Simulation summary

formula	symmetry	functional	remark	surface energy γ [J m⁻²]
tetragonal Cu<sub>2</sub>MgGeSe<sub>4</sub> (001)	I-42m	r²SCAN	may be polar	0.97
monoclinic BYF (100)	C2/m	r²SCAN	-	0.56